Simulation summary

1. NaInSi in P4/nmm, #129: PET-OMAD-S (machine-learned potential) volume 24.4 Å³ per atom
2. ordered Cd0.5Hg0.5Se0.75Te0.25 in P3m1, #156: r2SCAN+rVV10 volume 30.2 Å³ per atom
3. In2B2NSb3 in P3m1: SCAN+rVV10 volume 21.4 Å³ per atom
4. YLuO3 in Pnma, #62, +4.5% equibiaxial strain in (001): PET-OMAD-S+D3(BJ) (machine-learned potential) volume 13.6 Å³ per atom